DFT results

amorphous La0.6Al0.21Hf0.19O1.595 / r²SCAN with HSE06's shift (remark: a learned potential made the glass) / computed band gap energy by the Tauc method: 5.440 eV / real part of the refractive index at 633 nm: 2.001
amorphous Zr0.5Si0.22Hf0.2La0.08O1.96 / r²SCAN with HSE06's shift (remark: a learned potential made the glass) / computed band gap energy by the Tauc method: 5.335 eV / real part of the refractive index at 633 nm: 2.025
amorphous Nb0.74Zr0.21La0.05O2.345 / r²SCAN with HSE06's shift (remark: a learned potential made the glass) / computed band gap energy by the Tauc method: 4.309 eV / real part of the refractive index at 633 nm: 2.142
amorphous Si0.56B0.44O1.78 / r²SCAN with HSE06's shift (remark: a learned potential made the glass) / computed band gap energy by the Tauc method: 8.100 eV / real part of the refractive index at 633 nm: 1.471
amorphous As0.05Sb0.49Te0.16Se0.3 / r²SCAN with HSE06's shift (remark: a learned potential made the glass; this method failed a lab check: Tauc gap, between like materials) / computed band gap energy by the Tauc method: 0.734 eV
amorphous Hf0.31Ti0.28Al0.23Y0.18O1.795 / r²SCAN with HSE06's shift (remark: a learned potential made the glass) / computed band gap energy by the Tauc method: 4.463 eV / real part of the refractive index at 633 nm: 2.060
amorphous Si0.91P0.09O2.045 / r²SCAN with HSE06's shift (remark: a learned potential made the glass) / computed band gap energy by the Tauc method: 7.764 eV / real part of the refractive index at 633 nm: 1.476
amorphous Ge0.29As0.14Sb0.06Te0.51 / r²SCAN with HSE06's shift (remark: a learned potential made the glass; this method failed a lab check: Tauc gap, between like materials) / computed band gap energy by the Tauc method: 0.559 eV
amorphous Si64Zr23B13 oxide / r²SCAN with HSE06's shift (remark: a learned potential made the glass) / computed band gap energy by the Tauc method: 5.922 eV / real part of the refractive index at 633 nm: 1.635
amorphous La0.79Mg0.21O1.395 / r²SCAN with HSE06's shift (remark: a learned potential made the glass) / computed band gap energy by the Tauc method: 4.810 eV / real part of the refractive index at 633 nm: 2.034
amorphous HfAlScOxNy (Hf:Al:Sc = 71:22:7, O:N = 75:25) / r²SCAN with HSE06's shift (remark: a learned potential made the glass) / computed band gap energy by the Tauc method: 3.898 eV / real part of the refractive index at 633 nm: 2.199
amorphous Si0.74Al0.15Ti0.11O1.925 / r²SCAN with HSE06's shift (remark: a learned potential made the glass) / computed band gap energy by the Tauc method: 4.519 eV / real part of the refractive index at 633 nm: 1.569
amorphous Ge0.28Sb0.16Te0.56 / r²SCAN with HSE06's shift (remark: a learned potential made the glass; this method failed a lab check: Tauc gap, between like materials) / computed band gap energy by the Tauc method: 0.509 eV
amorphous HfAlOxNy (Hf:Al = 52:48, O:N = 80:20) / r²SCAN with HSE06's shift (remark: a learned potential made the glass) / computed band gap energy by the Tauc method: 4.245 eV / real part of the refractive index at 633 nm: 2.040
amorphous Ge51Ta49 oxide / r²SCAN with HSE06's shift (remark: a learned potential made the glass) / computed band gap energy by the Tauc method: 4.955 eV / real part of the refractive index at 633 nm: 1.894
amorphous AlMgOxNy (Al:Mg = 54:46, O:N = 71:29) / r²SCAN with HSE06's shift (remark: a learned potential made the glass) / computed band gap energy by the Tauc method: 3.665 eV / real part of the refractive index at 633 nm: 1.805
amorphous Hf0.51Nb0.28Si0.16Al0.05O2.115 / r²SCAN with HSE06's shift (remark: a learned potential made the glass) / computed band gap energy by the Tauc method: 4.468 eV / real part of the refractive index at 633 nm: 2.002
amorphous Si0.59Al0.2Li0.12Y0.09O1.675 / r²SCAN with HSE06's shift (remark: a learned potential made the glass) / computed band gap energy by the Tauc method: 6.683 eV / real part of the refractive index at 633 nm: 1.564
amorphous Ge0.4Ti0.27Ga0.25Ta0.08O1.915 / r²SCAN with HSE06's shift (remark: a learned potential made the glass) / computed band gap energy by the Tauc method: 4.535 eV / real part of the refractive index at 633 nm: 1.938
amorphous Si77Mg23 oxynitride with 43% N / r²SCAN with HSE06's shift (remark: a learned potential made the glass) / computed band gap energy by the Tauc method: 5.280 eV / real part of the refractive index at 633 nm: 1.772
amorphous Ge0.21Te0.45S0.34 / r²SCAN with HSE06's shift (remark: a learned potential made the glass; this method failed a lab check: Tauc gap, between like materials) / computed band gap energy by the Tauc method: 0.850 eV
amorphous Al0.38Ge0.37Ti0.25O1.81 / r²SCAN with HSE06's shift (remark: a learned potential made the glass) / computed band gap energy by the Tauc method: 4.354 eV / real part of the refractive index at 633 nm: 1.856
amorphous Sb22Ge8S70 / r²SCAN with HSE06's shift (remark: a learned potential made the glass; this method failed a lab check: Tauc gap, between like materials) / computed band gap energy by the Tauc method: 2.029 eV
amorphous Al0.6Hf0.26Sr0.14O1.56 / r²SCAN with HSE06's shift (remark: a learned potential made the glass) / computed band gap energy by the Tauc method: 5.881 eV / real part of the refractive index at 633 nm: 1.791
amorphous SiMgOxNy (Si:Mg = 91:9, O:N = 59:41) / r²SCAN with HSE06's shift (remark: a learned potential made the glass) / computed band gap energy by the Tauc method: 5.099 eV / real part of the refractive index at 633 nm: 1.751
amorphous As0.36Se0.64 / r²SCAN with HSE06's shift (remark: a learned potential made the glass; this method failed a lab check: Tauc gap, between like materials) / computed band gap energy by the Tauc method: 1.549 eV
amorphous Hf0.3La0.3Al0.21Si0.19O1.745 / r²SCAN with HSE06's shift (remark: a learned potential made the glass) / computed band gap energy by the Tauc method: 5.879 eV / real part of the refractive index at 633 nm: 1.899
amorphous Ti0.4Ta0.35Y0.25O2.05 / r²SCAN with HSE06's shift (remark: a learned potential made the glass) / computed band gap energy by the Tauc method: 4.307 eV / real part of the refractive index at 633 nm: 2.156
amorphous AlBSiOxNy (Al:B:Si = 57:29:14, O:N = 64:36) / r²SCAN with HSE06's shift (remark: a learned potential made the glass) / computed band gap energy by the Tauc method: 5.202 eV / real part of the refractive index at 633 nm: 1.753
amorphous B0.56Si0.44O1.72 / r²SCAN with HSE06's shift (remark: a learned potential made the glass) / computed band gap energy by the Tauc method: 8.255 eV / real part of the refractive index at 633 nm: 1.471
amorphous Si61Ca20Al10Na9 oxide / r²SCAN with HSE06's shift (remark: a learned potential made the glass) / computed band gap energy by the Tauc method: 6.506 eV / real part of the refractive index at 633 nm: 1.570
amorphous Si57B43 oxynitride with 16% N / r²SCAN with HSE06's shift (remark: a learned potential made the glass) / computed band gap energy by the Tauc method: 6.074 eV / real part of the refractive index at 633 nm: 1.544